Simulation summary

Crystal; Symmetry; Theory; Calculated lowest direct bandgap [eV]
ScOF; F-43m; B1WC; 6.711